Computed values

Within r²SCAN+rVV10, Ba6S5 (C2/m) is found to have a Ba 5d partial density of states at the Fermi level per eV per Ba atom of 0.58 and a S 3p partial density of states at the Fermi level per eV per S atom of 0.020.
Within r²SCAN, MgMnGe (P4/nmm) is found to have a Mn 3d partial density of states at the Fermi level per eV per Mn atom of 0.48, a Ge 4s partial density of states at the Fermi level per eV per Ge atom of 0.006 and a Ge 4p partial density of states at the Fermi level per eV per Ge atom of 0.23.